| Crystal | Symmetry | Case | Method | Theoretical electronic band gap [eV] | measured |
|---|---|---|---|---|---|
| cesium tellurium iodide | Fm-3m, No. 225 | +3.6% shear strain between [110] and [001] | r2SCAN+D4 | 1.43 | unstrained Cs2TeI6 (Fm-3m): optical gap = 1.59 eV (approximate, UV-visible diffuse reflectance) |